We ran PBEsol on Al₅P₂As₂Bi (space group No. 160) (-0.5% isotropic strain within the (0001) plane) and found that its lowest zone-center optical phonon frequency (negative if imaginary) is 32.24 1/cm.
When La₂Rh₄NiPdB₂ (space group No. 139) (+3% [001] uniaxial strain) is calculated with HISS, the lowest zone-center optical phonon frequency (negative if imaginary) is 66.66 1/cm.
When the Sc-Ag-Zn compound ScAgZn₂ (space group No. 216) is calculated with PBEsol, the lowest zone-center optical phonon frequency (negative if imaginary) is 120.5 1/cm, the dimensionless electron–phonon coupling λel-ph is 0.451 and the conduction-electron mean free path at 300 K is 6.057 nm.
When the Li-Cd-Sn compound Li₂CdSn (space group No. 216) is calculated with HISS, the lowest zone-center optical phonon frequency (negative if imaginary) is 131.1 1/cm.